Computed values

crystal & case & method & remark & isotropic ¹⁷⁷Hf hyperfine coupling a [MHz] & axial ¹⁷⁷Hf hyperfine coupling b (A∥ = a + 2b) [MHz] \\
\hline
m-hafnium oxide & defect pair of Zr at the Hf position and Sc at the Hf position, charge +1, spin 1, about C1 symmetry, nucleus: Hf with 7 O at 2.04 to 2.24 Å, 2.16 Å from the atom with the most spin & r2SCAN on HSE06 geometries & the isotropic part lacks core polarization & -8.91 & -0.32 \\